Within DFT-r2SCAN, Sn-119 Mossbauer data on La$_{2}$Pd$_{2}$Sn (No. 71) is found to have an isomer shift against CaSnO3 or SnO2 (Sn) of 1.70 mm/s, a quadrupole splitting (Sn) of 0.64 mm/s, a field gradient Vzz (Sn) of -7.04 ×10²¹ V/m² and a field gradient's asymmetry (Sn) of 0.76. Sn-119 Mossbauer data on La$_{4}$SnBi$_{2}$ (No. 122) was studied in r²SCAN+rVV10, where its isomer shift against CaSnO3 or SnO2 (Sn) equals 1.89 mm/s, its quadrupole splitting (Sn) equals -0.39 mm/s, its field gradient Vzz (Sn) equals 4.71 ×10²¹ V/m² and its field gradient's asymmetry (Sn) equals 0.00. Within DFT-r2SCAN, Sn-119 Mossbauer data on TmNiSn (No. 62) is found to have an isomer shift against CaSnO3 or SnO2 (Sn) of 1.62 mm/s, a quadrupole splitting (Sn) of -0.89 mm/s, a field gradient Vzz (Sn) of 10.7 ×10²¹ V/m² and a field gradient's asymmetry (Sn) of 0.08. Sn-119 Mossbauer data on V$_{2}$Pd$_{8}$Sn (No. 12) was studied in DFT-r2SCAN, where its isomer shift against CaSnO3 or SnO2 (Sn) equals 1.55 mm/s, its quadrupole splitting (Sn) equals 0.62 mm/s, its field gradient Vzz (Sn) equals -7.44 ×10²¹ V/m² and its field gradient's asymmetry (Sn) equals 0.27.